First-principles data

A Cl atom (in Cl3Ti; bonded to Ti; accepting an H bond from O; Cl-Ti 2.27 Å; one of 2 alike) of the adsorbed product of the step O-H* + TiCl4 → O-TiCl3* + HCl on surface-hydroxylated (0001) α-Al2O3 (areal density of bridging OH = 15.3 nm⁻²) (adsorption density 0.73 nm⁻²) was studied in r2SCAN on r2SCAN+rVV10 geometries (remark: the product may have lower forms), where its ground-state q_Bader(Cl) equals -0.59 e, its net Bader charge of the core-ionized chlorine atom, core-hole charge included equals 0.07 e, its Bader electrons gained by the adsorbate upon core-hole creation (overestimates the charge transfer) equals 0.23 and its range (max − min) of Cl 2p3/2 shifts over like atoms in the initial-state approximation equals 0.05 eV. Within PBEsol, the band of the Si-Cl stretch of Cl bonded to Si (one mode per cell) at the reacting site before the step SiCl2(g) + Cl* → SiCl3* (at a surface Si atom) on Cl-covered Si(110) (1.3 nm² cell) is found to have an average bond length for the stretching mode of 2.053 Å. Within r2SCAN, an unsupported (100) film with a thickness of 3 nm, made of Mo [Im-3m, no. 229] (19 atomic layers thick, [001] transport at 300 K, states projected onto atom-centered spheres) is found to have a surface-state fraction G_SS/G of the ballistic conductance (states over 75% localised within 5 Å of the surface) of 26 %. the rutile modification of TiO2 ((100) film strained 25% of the way to the lattice of IrO2, space group P42nm, the ideal rutile cell's axes, single domain at 0 K and fixed strain) was studied in PBEsol (remark: the same calculation in r2SCAN+rVV10 missed its lab check; functionals disagree on whether it's polar; the cell is polar, so this may be a frozen ferroelectric's response; undoped rutile TiO2 comes out much too soft), where its mean zero-frequency dielectric permittivity ε(0) equals 233, its through-thickness static relative permittivity equals 230, its ε_s along a equals 230, its ε_b(0) equals 221 and its c-axis static dielectric constant equals 247. Within rev-vdW-DF2, CCCC(ads) → CCC(ads) + C(ads) on Si-terminated NbSi2(10-12) (remark: not checked against measurements; the surface itself rearranges) is found to have a reaction energy at infinite separation of the adsorbed species of 0.45 eV. Within ωB97M-V//r2SCAN+rVV10, the reaction OH* + Hacac → acac* + H2O (Hacac = acetylacetone (enol)) on β-phase Si3N4(0001) covered by 6.0 OH and 6.0 NH per nm² (1.50 nm² surface unit cell) (remark: r2SCAN+rVV10 missed its lab check on barriers; the slab has a lower form) is found to have an activation energy from the adsorbed state of 2.25 eV and an apparent activation energy relative to the separated reactants of 1.40 eV. An O atom (bonded to 2 Ga and 1 Zn; 2.68 Å from the defect) at an O vacancy (charge +2; the missing O was bonded to 2 Ga and 1 Zn; nearest metals Ga at 1.6 Å, Zn at 1.9 Å, Zn at 2.5 Å, Ga at 2.8 Å and Zn at 3.1 Å) in a-InGaZnO4 was studied in HSE06 on r2SCAN geometries (remark: such values missed their lab check; a learned potential made the glass; includes a lasting rearrangement of the glass), where its ¹⁷O quadrupolar coupling constant C_Q equals 4.87 MHz. Sb incorporated on the Ga sublattice in GaP was studied in HSE06, where its nearest-neighbour Sb–P distance, charge state +2 equals 2.48 Å, its off-centre displacement of the Sb atom at charge +2 equals 0.03 Å, its nearest-neighbour Sb–P distance, charge state +1 equals 2.52 Å, its off-centre displacement of the Sb atom at charge +1 equals 0.12 Å, its nearest-neighbour Sb–P distance, charge state 0 equals 2.54 Å and its off-centre displacement of the Sb atom at charge 0 equals 0.60 Å. Tricarbonyl(trimethylenemethane)ruthenium adsorbed on a full inhibitor layer of 1,3-dimethylimidazol-2-ylidene (bound by IMe → C5H7N2* + ½ H2; 3.8 per nm²), less one molecule per cell, on clean Ru(0001) (1.57 nm² supercell, gas pressure 10 Pa) was studied in transition-state theory on r2SCAN+rVV10 (remark: not checked against measurements; the adsorbed precursor has a lower state, perhaps behind a barrier; with estimated vibrations), where its log10 of the equilibrium fractional coverage by the intact molecule at 250 °C, ignoring reactions equals -6.1. O-vacancy defect near the interface of an amorphous SiO2 film on amorphous InGaZnO4 (2.2 angstroms inside the InGaZnO4 (amorphous) from interface 2) was studied in HSE06 (remark: one site in one model; a metastable level; the glass itself may hold the carrier; this method missed its lab check), where its E(+1/0) − E_V, with E_V of amorphous InGaZnO4 equals 2.10 eV. Within CCSD(T)//ωB97X-D3(BJ), the reaction LaCl3(NH3)(g) + e⁻ → LaCl2(NH3)⁺(g) + Cl⁻(g) + e⁻ (remark: not checked against measurements) is found to have a thermochemical threshold E_th(0 K) of 7.21 eV. Within ωB97X-D3(BJ), gaseous Y(OH)3 (name: trihydroxoyttrium) is found to have a zero-point energy of 1.012 eV, a harmonic wavenumber of the lowest-frequency vibration of 71 cm-1 and a highest harmonic frequency of 4013 cm-1. an N vacancy near the interface of pseudomorphic Al0.25Ga0.75N on GaN(0001) (4.1 Å into the Al0.25Ga0.75N from interface 2, the N face, (000-1), of GaN against Al0.25Ga0.75N, at a site bonded to 1 Al + 3 Ga) was studied in HSE06 (remark: one site in one model), where its net spin moment of the cell at charge +1 equals 0.00 μ_B and its nearest Ga–Ga spacing across the vacancy for q = +1 equals 3.17 Å. Within PBEsol, w-GaN:Sc with Sc at 41.7% of cation sites ((0001) layer biaxially strained by -1%, one quasi-random Ga28Sc20N48 structure, one polar domain) (remark: not checked against measurements) is found to have an elastic constant C11 of 269 GPa, an elastic constant C12 of 142 GPa, an elastic constant C13 of 127 GPa, an elastic constant C33 of 218 GPa and an elastic constant C44 of 66 GPa. The reaction C3H9Si* + H2O → C3H10OSi + H* at a full inhibitor layer of chlorotrimethylsilane (bound by SiMe3Cl → SiC3H9* + Cl*; 2.0 per nm²) on clean W(110) (1.48 nm² surface unit cell) was studied in RPBE//r2SCAN+rVV10 (remark: r2SCAN+rVV10 missed its lab check on layers' densities and losses; a higher saddle may lie on the way), where its apparent activation energy relative to the separated reactants equals 0.88 eV and its largest barrier from any local minimum along the path equals 1.35 eV. Within transition-state theory on HSE06-D3(BJ)//r2SCAN+rVV10, the reaction H* + H* → H2(g) (recombinative desorption) at the two atoms of one dimer (Ge-H and Ge-H) on otherwise clean Ge(001)-2×1 under −1.5% in-plane strain (surface cell area 2.48 nm²) (remark: r2SCAN+rVV10 missed its lab check on barriers; a higher saddle may lie on the way; other bonds change too; the surface rearranged as it relaxed) is found to have a log10 of the rate constant in s⁻¹ at 300 °C of -3.1, a log10 of the rate constant in s⁻¹ at 400 °C of -0.6 and a log10 of the rate constant in s⁻¹ at 500 °C of 1.3.